First-principles data

According to r2SCAN, ThCuTl (P63mc) has a density of 11.64 g cm⁻³, a ΔE vs. competing phases of 45 meV per atom, an E_coh of 4.18 eV per atom and a DOS at EF of 0.24 per eV per atom.